Calculated properties

Compound, Space group, System, Theory, Remark, Result
EtCOOH adsorbed on amorphous SiO2 with 4.1 F per nm², -, "coverage 0.69 per nm², intact", r2SCAN+rVV10, "one small patch, and a learned potential made the glass; the surface is metastable, as it has a lower form", "total Bader charge summed over the adsorbate atoms, net of nuclear charge 0.00 e; adsorbate-induced shift of the vacuum level -0.16 eV"
"V_O near the a-SiO₂/a-InGaZnO₄ interface, model 2", -, "0.5 Å into the amorphous InGaZnO4 from interface 2, total charge 0, reaction: among the atoms of the O vacancy + H2, a step that breaks In-Si, Zn-O and H-H and forms In-O, In-O, In-O, In-H, Zn-O, Zn-O and Si-H", RPBE, one path at one site in one model; a more direct path may be much lower; not checked against measurements, forward barrier height 1.29 eV; activation energy of the reverse reaction 2.18 eV
B–O bond cleavage in B(OH)₂-OSi(OH)₃ (a borosilicate glass cluster model) by HF in aqueous solution, -, "3 additional explicit water molecules, 1 M etchant, associative mechanism", LC-ωPBE-D3(BJ)/SMD//B3LYP-D4, this method missed its lab check; the change with temperature is unreliable, log10 of the pseudo-first-order Eyring rate constant per bond in s⁻¹ at 80 °C and 1 mol/L etchant 3.5
amorphous InGaZnO4 of low density (5.24 g/cm³), -, "O atom (bonded to 1 In, 1 Ga and 1 Zn; 3.92 Å from the defect) at interstitial H (charge -1; as H on metal; nearest metals Zn at 1.8 Å, In at 1.9 Å, In at 2.8 Å, Ga at 2.8 Å and In at 3.1 Å)", HSE06 on r2SCAN geometries, "such values missed their lab check; a learned potential made the glass; usually not the lowest form at this charge; the sign means little, as η is near 1", NQCC C_Q for ¹⁷O 4.59 MHz
OH-terminated amorphous Al₂O₃ (7.2 OH nm⁻²), -, "reaction O-H* + Mo(PhEt)2 → O-Mo(PhEt)(PhEt·H)* (Mo(PhEt)2 = bis(ethylbenzene)molybdenum) at a full inhibitor layer of ethanol (bound by EtOH + OH* → C2H5O* + H2O; 5.4 per nm²), 1.11 nm² supercell", HSE06-D3(BJ)//r2SCAN+rVV10, "not checked against measurements; a spectator ligand has slipped on or left its metal; crowded by its periodic images; from a constrained structure, not a true saddle; one patch of a glass that a learned potential made; the slab has a lower form", activation barrier from the adsorbed state 3.65 eV
diamond cubic Si, Fd-3m, interstitial P, G0W0@r2SCAN + r2SCAN relaxation energies, a lower state may be missing; a charge may not be stable; not converged with the cell's size; not checked against measurements, transition level ε(0/1+) measured from the VBM 0.77 eV; transition level ε(1-/0) measured from the VBM 0.83 eV
a-SiN:H with 20 at.% H (Si₄₄N₆₂H₂₆ model), -, "one triplet O2 molecule, in a ring of 9 Si and 9 N atoms at the bottleneck of a single cell, with a closest contact of 1.99 Å (O–H), centered 1.79 Å from the nearest atom in the unperturbed amorphous structure", PBE0-D3(BJ) on r2SCAN+rVV10 geometries, "not checked against measurements; the glass is a bond-switching model; the search can miss sites where the gas takes an electron or reacts; for the intact gas, which may also react with the glass", "Ea for permeation (highest transition state on the easiest route through the glass vs. the free gas) 0.91 eV; diffusion barrier (highest point on the lowest-barrier path through the glass, relative to the lowest-energy site) 1.19 eV"
clean (0001) surface of ruthenium, -, "Cl atom (bonded to 3 Ru of the surface) of reacted HfCp2Cl2 (split into C10H10ClHf (on Ru) and Cl (on Ru)), surface coverage 0.99 nm⁻²", PBEsol ΔSCF on r2SCAN+rVV10 geometries, not checked against measurements; other products may be lower, "core-level Cl 2p3/2 binding-energy shift (relative to Cl bonded to Hf in gaseous HfCp2Cl2, after adding the adsorbate-free surface's work function) -0.02 eV"
"HF-exposed hydroxylated m-ZrO₂(-111) (starting surface 4.5 bridging OH/nm², HF uptake 1.5 per nm²)", -, 1.33 nm² surface cell, r2SCAN+rVV10, "a rebuilt layer, which a real surface needn't reach; from a provisional projection", average F–Zr ICOHP of added F bonded to 1 Zr -4.81 eV; mean F-Zr bond order (ICOBI) for added F bonded to 1 Zr 0.56
anatase titanium dioxide, I4₁/amd, In_Ti center, DD-RSH-CAM, this method missed its lab check on levels, emission linewidth at 300 K for electron capture by the 0 charge state 0.77 eV
monoclinic (P21/c) HfO2 with Y on 6.25% of the cation sites and Nb on 6.25% of the cation sites, -, "clamped to the polar phase's (001) plane at 0% biaxial strain, in its own lowest orientation, one quasi-random Hf28Y2Nb2O64 cell", DFT (LDA), not checked against measurements, "tr(ε^S)/3 (static, relative) 18.3; static permittivity normal to the film at fixed strain, with its long axis along the film's normal and its twofold axis in the film's plane 15.0; average high-frequency dielectric constant ε∞ 5.10; minimum principal value of the static relative permittivity tensor at fixed strain 14.7; intermediate principal component of the static permittivity tensor (clamped) 19.5; highest principal component of the static clamped-strain permittivity 20.6"
bare MgO (100) substrate, -, "surface O atom (bonded to 5 Mg, and to C of the adsorbate; 0.1 Å above the adsorbate-free surface's top heavy atom) beside intact adsorbed CF2, surface coverage 0.71 nm⁻²", r2SCAN+rVV10, "at best metastable, as a reacted form is lower", min. O-Mg bond distance 2.09 Å; longest O-Mg bond distance 2.42 Å; d(O–C_ads) 1.40 Å
GeSi₃, P-4m2, "Ta_Ge center, ordered alloy", G0W0@r2SCAN + r2SCAN relaxation energies, "spin-orbit coupling matters here, and is left out; less sure for a partly filled d or f shell; not converged with the cell's size; not checked against measurements", transition level ε(0/1+) measured from the VBM 0.26 eV
symmetric [001] tilt boundary Σ5(310) in fcc Rh, -, -, r2SCAN + Landauer transport, this method missed its lab check; may not be converged, "resistance-area product 0.526 fΩ m²; ⟨R⟩, average electron reflection probability 55.4 %; conductance per area from the Landauer formula 1.053 ×10¹⁵ S/m²"
amorphous WO3 with 4.1 OH per nm² (a model of tungsten's native oxide), -, "reaction [C2H3O2]* + Hf(NMe2)4 → NMe2* + [C2H3O2]Hf(NMe2)3 (Hf(NMe2)4 = tetrakis(dimethylamido)hafnium) at a full inhibitor layer of acetic acid (bound by AcOH + OH* → C2H3O2* + H2O; 3.4 per nm²), less one molecule per cell,, 1.46 nm² cell", HSE06-D3(BJ)//r2SCAN+rVV10, "not checked against measurements; its electronic state is in doubt; may be too low, as electrons probably enter the slab's coarsely sampled conduction band; one patch of a glass that a learned potential made", ΔEr for forming the adsorbed products from the non-interacting reactants -1.53 eV; ΔE_rxn (separated reactants → separated products) -1.13 eV
amorphous indium-gallium oxide (1:1 In:Ga), -, "In atom (bonded to 6 O at 2.06 to 2.39 Å), quenched, defect-free, sample ID 2", DFT-r2SCAN, "such values missed their lab check, which had only other elements; a learned potential made the glass", indium-115 quadrupolar coupling C_Q -233 MHz; EFG asymmetry parameter η 0.45